Calculated properties

Compound  Space group  Method  Density [g/cm³]  Energy above competing phases [meV/atom]  Cohesive energy [eV/atom]
CeV4O12  P4/nbm  DFT (r2SCAN)  3.27  15  6.04